Computed values

Compound; Space group; System; Method; Remark; Result; experiment
W3Re; Immm; under uniaxial strain of -0.8% in the [010] direction; PET-OMat-S (machine-learned potential); -; "energy relative to the unstrained cell 1.163 meV/atom; uniaxial stress, positive in tension -2.968 GPa"; -
YGaN2; P3m1; cell parameters taken from InGaN2; DFT-PBE; -; "shear modulus (Hill average) 23.23 GPa; Young's modulus (Hill average) 66.55 GPa; elastic constant C11 229.0 GPa; elastic constant C12 118.6 GPa; elastic constant C13 134.3 GPa"; -
ordered Hf0.6Zr0.4Se2; P-3m1; (0001)-plane biaxial strain: +1%, cell clamped out of plane; PBE+D3(BJ); -; "mean distance to the nearest neighbour 2.684 Å; shortest distance from Se to its first shell of neighbours 2.680 Å; longest distance from Se to its first shell of neighbours 2.690 Å"; -
BiO2; P42/mnm; +3.6% uniaxial strain along [001]; DFT-r2SCAN; -; "lattice constant a 5.039 Å; lattice constant c 3.667 Å; density 8.595 g/cm³; mean distance to the nearest neighbour 2.214 Å; shortest distance from Bi to its first shell of neighbours 2.214 Å; longest distance from Bi to its first shell of neighbours 2.276 Å"; -
TaC; F-43m; -; DFT-PBEsol; -; "density of states within about 0.2 eV of the Fermi level 0.358 states/eV per atom; mean Fermi velocity 6.982 10⁵ m/s; shear modulus (Hill average) 82.38 GPa; Young's modulus (Hill average) 221.5 GPa; elastic constant C11 337.7 GPa; elastic constant C12 187.4 GPa"; TaC (Fm-3m): shear modulus = 221 GPa, Young's modulus = 550 GPa
GaAlNAs; Cm; ordering with Cm symmetry, 58% of pairs unlike; PET-OMat-S (machine-learned potential); -; energy relative to the Pm order -0.228 meV/atom; -
Al2TaVO8; Cm; -; r2SCAN+rVV10; doubtful: it includes the strain energy of another functional's geometry; formation energy -3.05 eV per atom; -
SnCSi6; R3m; -; GFN1-xTB (tight binding); -; "shear modulus (Hill average) 31.31 GPa; Young's modulus (Hill average) 84.87 GPa; elastic constant C11 143.4 GPa; elastic constant C12 68.99 GPa; elastic constant C13 74.29 GPa; elastic constant C33 160.8 GPa"; -